First-principles data

near-interface O vacancy with 2 N substituted for 2 O beside it, for amorphous HfO2 on amorphous In2O3, 1.0 Å deep in a-HfO2, measured from interface 1 by TASK (remark: one site in one model; involves a charge at which two N have bonded as N2 or its anion; the defect moves or rebonds away from this site; an unsure charge correction; its depth differs with its charge; the same calculation in HSE06 missed its lab check) -> defect level (+6/+5) above EV of a-In2O3 1.60 eV